{"formula": "CuGaC4P2N2", "sg": "Cmm2", "xc": "hybrid DFT (HSE06)", "remark": "doubtful: it includes the strain energy of another functional's geometry", "energy of mixing from CuGaC4N4 and CuGaC4P4 in the P-43m structure [meV/atom]": -39.79}
{"formula": "CuGaC4P3N", "sg": "R3m", "xc": "r2SCAN+D3(BJ)-ATM", "remark": "doubtful: the cell and its end members may not have kept one structure", "energy of mixing from CuGaC4N4 and CuGaC4P4 in the P-43m structure [meV/atom]": -30.61}